ReMoS₄, two-dimensional crystal, -0.8% equibiaxial in-plane strain by WC -> density of states within about 0.2 eV of the Fermi energy 0.518 states/eV per atom
SnBi2Te4, sheet by r²SCAN -> ionization potential (IP) 5.27 eV
Ru₃Ta (R3̄m, no. 166) by PET-OMat-S (machine-learned potential) -> formation energy per atom -0.18 eV atom⁻¹
Zr₂Y₂O₅Se₂ (I4/mmm, no. 139), under 4 GPa pressure by GGA-PBEsol -> mean atomic volume 16.6 Å3/atom